Simulation summary

Q: What does DFT-HSE06 give for a (11-20)-oriented surface of BaZnSn (space group P63/mmc) (9.3 Å slab) (remark: doubtful: this k-mesh is coarse for a metal)?
A: The VBM depth below vacuum is 3.27 eV.